{"compound": "NaCl-type SrO–BaO superlattice with (110) orientation", "system": "alternating layers 1 and 1 cation planes thick, mechanically free", "method": "DFT-LDA", "remark": "not checked against measurements", "energy relative to 0.5 rock-salt SrO + 0.5 rock-salt BaO [meV per formula unit]": 99.7}